crystal & space group & system & method & remark & energy of formation [eV] \\
\hline
ZnSn2Mg3O6 & Pm & neutral Sn monovacancy (site 1 of 2), pure-element reservoirs, 24-atom supercell & vdW-DF2 & doubtful: it includes the strain energy of another functional's geometry & 1.5 \\
alpha-Cu2BaS2 & - & neutral Ba monovacancy, pure-element reservoirs, 40-atom supercell & DFT-HSE06 & doubtful: it includes the strain energy of another functional's geometry & 5.4 \\
TiTe & P4/nmm & neutral N interstitial defect, supercell of 32 atoms, under tellurium-rich conditions & DFT (LDA) & doubtful: it includes the strain energy of another functional's geometry & -2.0 \\
Co2Ag2Cu & R3m & neutral Co vacancy (next to 3 Ag, 6 Co and 3 Cu), 35-atom cell, from the pure elements & SOGGA11 & doubtful: it includes the strain energy of another functional's geometry & 0.9 \\
Sn2Ge6SeTe7 & P1 & neutral Sn self-interstitial, pure-element reservoirs, 32-atom supercell & DFT-r2SCAN & doubtful: it includes the strain energy of another functional's geometry & 2.9 \\
AlFeMnW & F-43m & neutral Al monovacancy, pure-element reservoirs, 32-atom supercell & DFT-PBEsol & - & 4.4 \\
CoScP & Pnma & neutral H interstitial defect, pure-element reservoirs, 24-atom supercell & MACE-MPA-0 (machine-learned potential) & - & 0.2 \\
Al4CuAg2 & Imm2 & neutral Al monovacancy (next to 2 Ag and 10 Al), pure-element reservoirs, 35-atom supercell & DFT-r2SCAN & - & 0.5 \\